Calculated properties

crystal  system  method  remark  result
bare monoclinic HfO2(001)  ordered monolayer of the thiol C11H22S (R-SH → RS* + H*, R = undec-10-enyl, H* on a surface anion), 2.53 molecules per nm², 2 per cell  optB88-vdW on rev-vdW-DF2 geometries  this kind of calculation missed its lab check; such changes were mostly too negative; the surface may rebuild to a lower form; includes a rearrangement of the surface  ΔΦ (vacuum level shift, no band bending) -0.47 eV
bare NiAl(110)  ordered monolayer of the amine C18H39N (R-NH2 → RNH2*, R = octadecyl), 4.33 molecules per nm², 1 per cell  optB88-vdW on rev-vdW-DF2 geometries  this kind of calculation missed its lab check; such changes were mostly too negative; noisy by about 0.05 eV  overlayer-induced change in work function ΔW -2.81 eV
(111) face of bare silver  ordered monolayer of the thiol C6HF5S (R-SH → RS* + ½ H2, R = pentafluorophenyl), 3.47 molecules/nm², 2 per cell  optB88-vdW on rev-vdW-DF2 geometries  this kind of calculation missed its lab check; without the metal adatoms that real thiolates bind; such changes were mostly too negative; noisy by about 0.05 eV  overlayer-induced change in work function ΔW 1.00 eV
bare Ir(111)  ordered monolayer of the alcohol C10H5F17O (R-OH → RO* + ½ H2, R = 1H,1H,2H,2H-perfluorodecyl), 2.62 molecules per nm², 1 per cell  r²SCAN+rVV10 on rev-vdW-DF2 geometries  this kind of calculation missed its lab check; such changes were mostly too negative  overlayer-induced change in work function ΔW -0.28 eV
adsorbate-free ZrN(100)  ordered monolayer of the amine C18H39N (R-NH2 → RNH2*, R = octadecyl), 4.77 molecules/nm², 1 per cell  optB88-vdW on rev-vdW-DF2 geometries  this kind of calculation missed its lab check; such changes were mostly too negative; noisy by about 0.05 eV; its size may be too small, as electrons can leak through the layer  overlayer-induced change in work function ΔW -1.10 eV
(111) face of bare platinum  ordered monolayer of the amine C10H6F17N (R-NH2 → RNH2*, R = 1H,1H,2H,2H-perfluorodecyl), 3 molecules/nm², 1 per cell  optB88-vdW on rev-vdW-DF2 geometries  this kind of calculation missed its lab check; such changes were mostly too negative; noisy by about 0.05 eV  overlayer-induced change in work function ΔW -1.32 eV
(111) face of bare rhodium  ordered monolayer of the phosphonic acid C11H23O3P (R-PO(OH)2 → RPO3H* + ½ H2, R = undec-10-enyl), 4.6 molecules/nm², 2 per cell  optB88-vdW on rev-vdW-DF2 geometries  this kind of calculation missed its lab check; such changes were mostly too negative; noisy by about 0.05 eV  overlayer-induced change in work function ΔW -1.50 eV
bare tetragonal SrTiO3(001), TiO2-ended  ordered monolayer of the amine C10H6F17N (R-NH2 → RNH2*, R = 1H,1H,2H,2H-perfluorodecyl), 3.3 molecules/nm², 1 per cell  r²SCAN+rVV10 on rev-vdW-DF2 geometries  this kind of calculation missed its lab check; such changes were mostly too negative  ΔΦ (vacuum level shift, no band bending) -0.45 eV